Simulation summary

| Formula | Symmetry | Case | Method | Surface energy σ [J m-2] |
|---|---|---|---|---|
| (100) Mg<sub>2</sub>CdZnSe<sub>4</sub> surface | I-42m | 5.9 Å film | hybrid DFT (HSE06) | 1.0 |